Mg<sub>2</sub>Cd<sub>2</sub>ZnS<sub>5</sub> (Imm2), (100) facet, 4.0 Å film; hybrid DFT (HSE06); electron affinity (EA): 3.19 eV